crystal  symmetry  case  theory  remark  result
gaseous SiH3(iPr-amd)⁺  -  doublet, rearranged, cation of: (N,N'-diisopropylacetamidinato)silane  ωB97X-D3(BJ)  -  energy of zero-point vibrations 7.541 eV
diffusion of the Ni vacancy along the (011) twin boundary in MnP-type NiSi  -  -  RPBE  not checked against measurements  defect segregation energy with respect to bulk NiSi (negative = bound) -0.22 eV
the reactant complex of the gas-phase ligand exchange Ir(EtCp)(cod) + Al(CH3)3 → Ir(CH3)(cod) + Al(EtCp)(CH3)2  -  singlet; cod: 1,5-cyclooctadiene  PW6B95-D3(BJ)//ωB97X-D3(BJ)  not checked against measurements  enthalpy change from the free reactants at 298 K -39.3 kJ mol⁻¹
reaction Cu(dmap)* + H* → Cu* + Hdmap* on Al-terminated θ-CuAl2(001)  -  Hdmap: 1-dimethylamino-2-propanol, dmap: 1-dimethylamino-2-propoxide  RPBE//rev-vdW-DF2  this method puts whole depositions too far uphill; the surface itself rearranges  reaction energy E_rxn, non-interacting separate adsorbates 1.03 eV
rutile (titanium dioxide)  -  interstitial Ru (Ruᵢ)  HSE06  a lower state may be missing; a further charge may be stable; this method missed its lab check  maximum stable charge state 6 e; q_min (lowest stable charge state) 0.00 e
Sr-doped monoclinic Hf₀.₅Zr₀.₅O₂ (P21/c) with Sr on 3.12% of cation sites and charge-compensating vacancies on 1.56% of O sites  -  zero stress, one Zr₁₆Hf₁₅SrO₆₃ special quasirandom structure (SQS)  PBEsol  -  average low-frequency dielectric constant at constant strain 19.6; smallest principal component of the clamped static dielectric tensor 16.2; intermediate principal static dielectric constant at constant strain 20.5; ε_max^S (static, largest principal value) 22.0
nitrogen-doped t-ZrO₂ (P42/nmc), anion-site dopant fraction 3.12%, compensating oxygen-vacancy fraction 1.56% of O sites  -  no external stress, supercell composition Zr₃₂O₆₁N₂  r²SCAN+rVV10  not checked against measurements  bulk modulus (Voigt–Reuss–Hill average) 193 GPa; VRH shear modulus 74 GPa
HfF₄(100)  -  reaction Hf(hfac)2* + F* + Hhfac(g) → Hf(hfac)3* + HF(g) at a top Hf atom (originally bonded to 6 F), 1.52 nm² supercell  r²SCAN+rVV10  not checked against measurements; a state may be metastable; crowded by its periodic images  reaction energy of the ligand uptake step 0.34 eV
an isolated pair of neutral Y and Bi atoms  -  lowest electronic state found, positive if the Bi end is positive  scalar-relativistic r²SCAN  -  dipole moment with the atoms 1.4 Å apart -1.70 D; dipole moment with the atoms 1.5 Å apart -1.80 D; dipole moment with the atoms 1.6 Å apart -1.71 D; dipole moment with the atoms 1.8 Å apart -1.18 D; dipole moment with the atoms 2 Å apart -2.79 D; dipole moment with the atoms 2.2 Å apart -4.35 D
N_O defect in a-In-Ga-Zn-O with a cation ratio of In:Ga:Zn = 3:2:1  -  charge 0, with N bonded to Ga at 1.92 Å, Zn at 1.95 Å, In at 2.24 Å  r²SCAN  a learned potential made the glass  Bader charge q_Bader of that N -1.13 e
diamond cubic silicon  -  complex formed by Au on a lattice site and B on a lattice site (Au(Si)–B(Si)), charge +1, spin 1/2, about C3v symmetry, nucleus: B with 3 Si at 2.06 Å and 1 Au at 2.23 Å, part of the defect and with the most spin  HSE06  sensitive to the k-mesh; in a test radical the isotropic part was over 25% off the all-electron value  a_iso(¹¹B) 24.0 MHz; b(¹¹B) (A∥ = a + 2b) 17.5 MHz
Ta₃Ru₅B₂  P4/mbm  r²SCAN geometry  PBEsol  -  average Fermi velocity 5.44 ×10⁵ m/s
gas-phase ion-pair formation e⁻ + AlH2(OtBu) → AlH(OtBu)⁺ (rearranged) + H⁻ + e⁻  -  -  CCSD(T)//ωB97X-D3(BJ)  not checked against measurements  thermochemical threshold at 0 K 9.49 eV
amorphous mixed oxide of indium, gallium and zinc in the atomic proportions 2:1:2  -  Zn atom (bonded to 4 O; 2.31 Å from the defect) at interstitial H (charge -1; as a hydroxyl; nearest metals Zn at 2.3 Å, Zn at 2.4 Å, In at 2.5 Å, In at 2.7 Å and In at 3.3 Å)  r²SCAN  not checked against measurements; a learned potential made the glass; metals trap two of the electrons, and in HSE06 such forms are almost never as stable as charge +1; includes a lasting rearrangement of the glass; without the cell's charged background, about 0.2 eV higher per unit of positive charge; with the core hole its sign may differ  initial-state Zn 1s core-level binding energy shift relative to the Zn average in the defect-free film 0.05 eV; initial-state Zn 1s core-level binding energy shift relative to the same atom in the defect-free structure -0.20 eV
α-Ga2O3  R-3c  Sn on Ga's site, charge +1, no free-carrier scattering, averaged over directions  PBEsol (partly with r²SCAN force constants) + T-matrix and Boltzmann transport  the same calculation in r2SCAN missed its lab check on dopants that give free carriers; the defect's scattering is probably a little low  defect concentration for a 10% reduction in lattice thermal conductivity at 300 K 3e+20 cm^-3
surface reaction Mo(NH₂)Br₄(ads) → Mo(HBr)(NH)Br₃(ads) on Mo/N-terminated β-Mo₂N(001)  -  -  harmonic transition-state theory on r²SCAN+rVV10//rev-vdW-DF2  the same calculation in rev-vdW-DF2 missed its lab check on barriers  300 °C reverse rate constant, log10(k/s⁻¹) 10.1